formula, space group, case, theory, remark, formation energy [eV]
TiSi3O8, P3, "neutral O vacancy (site 1 of 4), 36-atom cell, from the pure elements", hybrid DFT (HSE06), -, 5.80
monoclinic TiRu3O8, "P2/m, monoclinic", "neutral O monovacancy (site 1 of 4), 48-site supercell, all Δμ = 0 relative to the elemental phases", DFT (PBEsol), -, 3.57
monoclinic ScAg8Zn4, "C2/m, monoclinic", "neutral Ag monovacancy (12-fold site), 26-site supercell, all Δμ = 0 relative to the elemental phases", TM, doubtful: it includes the strain energy of another functional's geometry, 1.24
tetragonal Pd6AgSb, "P4/mmm, tetragonal", "neutral Sb-on-Ag antisite defect, 32-site supercell, all Δμ = 0 relative to the elemental phases", hybrid DFT (HSE06), doubtful: it includes the strain energy of another functional's geometry, -2.12
triclinic In4Ga3As2Sb5, "P1, triclinic", "neutral In monovacancy (site 2 of 4), 28-site supercell, all Δμ = 0 relative to the elemental phases", hybrid DFT (HSE06), doubtful: it includes the strain energy of another functional's geometry, 0.48
triclinic Nb3Te5, "P1, triclinic", "neutral Nb monovacancy (site 2 of 6), 32-atom supercell, Te-rich conditions", DFT (PBEsol), -, -1.30
orthorhombic Ga5AlP3Sb3, "Pmm2, orthorhombic", "neutral Ga-on-Sb antisite defect (site 3 of 3), 24-site supercell, all Δμ = 0 relative to the elemental phases", hybrid DFT (HSE06), doubtful: it includes the strain energy of another functional's geometry, 1.28
tetragonal LuCu2O4, "I4_1/a, tetragonal", "neutral Cu monovacancy, 28-site supercell, all Δμ = 0 relative to the elemental phases", r2SCAN+rVV10, doubtful: it includes the strain energy of another functional's geometry, 2.95